Computed values

Compound & Space group & Case & Theory & Remark & Result \\
\hline
wurtzite AlN & P63mc & V on Al's site, neutral, 2 unpaired electrons, 1e20 defects/cm³, 300 K, relaxation-time approximation & r2SCAN + T-matrix and Boltzmann transport & this method missed its lab check; leaves out scattering by the defect's spin or reorientation & phonon frequency (below which 50% of the heat is carried) 3.6 THz; phonon mean free path (below which 50% of the heat is carried) 440 nm \\
alpha-Al2O3 & R-3c & Ni on Al's site, charge -1, 2 unpaired electrons, no free-carrier scattering, 1e20 defects/cm³, 300 K, relaxation-time approximation & r2SCAN + T-matrix and Boltzmann transport & this method missed its lab check on dopants that give free carriers; the defect's scattering is probably a little low; leaves out scattering by the defect's spin or reorientation & phonon frequency (below which 50% of the heat is carried) 4.4 THz; phonon mean free path (below which 50% of the heat is carried) 58 nm \\
MgO & Fm-3m & Na on Mg's site, charge -1, no free-carrier scattering, 1e20 defects/cm³, 300 K, relaxation-time approximation & HSE06 (partly with r2SCAN force constants) + T-matrix and Boltzmann transport & the same calculation in r2SCAN missed its lab check on dopants that give free carriers; the defect's scattering is probably a little low & phonon frequency (below which 50% of the heat is carried) 6.2 THz; phonon mean free path (below which 50% of the heat is carried) 41 nm \\
ZnInGaO$_{4}$ (indium gallium zinc oxide) & R3m & Cr-on-In substitution, ordered model, neutral, 3 unpaired electrons, 1e20 defects/cm³, 300 K, relaxation-time approximation & r2SCAN + T-matrix and Boltzmann transport & this method missed its lab check; leaves out scattering by the defect's spin or reorientation; the real, disordered material conducts heat much less well & phonon frequency (below which 50% of the heat is carried) 1.7 THz; phonon mean free path (below which 50% of the heat is carried) 200 nm \\
4H-silicon carbide & P6$_{3}$mc & Pd-on-Si substitution, 4H polytype, hexagonal (h) Si site, charge -1, 3 unpaired electrons, no free-carrier scattering, 1e20 defects/cm³, 300 K, relaxation-time approximation & PBEsol (partly with r2SCAN force constants) + T-matrix and Boltzmann transport & the same calculation in r2SCAN missed its lab check on dopants that give free carriers; the defect's scattering is probably a little low; leaves out scattering by the defect's spin or reorientation; from a small supercell, whose images affect the defect strongly & phonon frequency (below which 50% of the heat is carried) 2.6 THz; phonon mean free path (below which 50% of the heat is carried) 600 nm \\
zinc blende boron phosphide & F-43m & 300 K, relaxation-time approximation & r2SCAN + Boltzmann transport (3- and 4-phonon and isotope scattering) & - & phonon frequency (below which 10% of the heat is carried) 1.5 THz; phonon frequency (below which 50% of the heat is carried) 5.5 THz; phonon frequency (below which 90% of the heat is carried) 10 THz \\
InAs (indium(III) arsenide) & - & P-on-In substitution, charge +2, no free-carrier scattering, 1e20 defects/cm³, 300 K, relaxation-time approximation & r2SCAN + T-matrix and Boltzmann transport & this method missed its lab check on dopants that give free carriers; the defect's scattering is probably a little low; the host's gap nearly or wholly closes in this functional & phonon frequency (below which 50% of the heat is carried) 0.96 THz; phonon mean free path (below which 50% of the heat is carried) 430 nm \\
AlAs (aluminum arsenide) & - & Ni interstitial, neutral, 1e20 defects/cm³, 300 K, relaxation-time approximation & PBEsol (partly with r2SCAN force constants) + T-matrix and Boltzmann transport & the same calculation in r2SCAN missed its lab check; rough, as an atom is too loosely held to be harmonic & phonon frequency (below which 50% of the heat is carried) 1.4 THz; phonon mean free path (below which 50% of the heat is carried) 200 nm \\
InP (indium(III) phosphide) & - & P vacancy, charge +1, no free-carrier scattering, 1e20 defects/cm³, 300 K, relaxation-time approximation & PBEsol (partly with r2SCAN force constants) + T-matrix and Boltzmann transport & the same calculation in r2SCAN missed its lab check on dopants that give free carriers; the defect's scattering is probably a little low; a lower structure may have been missed; this charge state may not be the stable one; rough, as an atom is too loosely held to be harmonic & phonon frequency (below which 50% of the heat is carried) 1.2 THz; phonon mean free path (below which 50% of the heat is carried) 50 nm \\
wurtzite ZnO & P63mc & As on Zn's site, charge +3, no free-carrier scattering, 1e20 defects/cm³, 300 K, relaxation-time approximation & r2SCAN + T-matrix and Boltzmann transport & this method missed its lab check on dopants that give free carriers; the defect's scattering is probably a little low & phonon frequency (below which 50% of the heat is carried) 1.6 THz; phonon mean free path (below which 50% of the heat is carried) 150 nm \\
Si (silicon) & - & Ar interstitial, neutral, 1e20 defects/cm³, 300 K, relaxation-time approximation & r2SCAN + T-matrix and Boltzmann transport & this method missed its lab check & phonon frequency (below which 50% of the heat is carried) 1.5 THz; phonon mean free path (below which 50% of the heat is carried) 1900 nm \\
Ge (germanium) & - & substitutional Mg dopant, charge -2, no free-carrier scattering, 1e20 defects/cm³, 300 K, relaxation-time approximation & PBEsol (partly with r2SCAN force constants) + T-matrix and Boltzmann transport & the same calculation in r2SCAN missed its lab check on dopants that give free carriers; the host's gap nearly or wholly closes in this functional; sensitive to a small gap between the defect's levels & phonon frequency (below which 50% of the heat is carried) 0.93 THz; phonon mean free path (below which 50% of the heat is carried) 640 nm \\